When Cs$_{2}$K$_{2}$OCl$_{2}$ (I4/mmm, tetragonal) is calculated with DFT (PBEsol), the volume is 32.1 Å3/atom.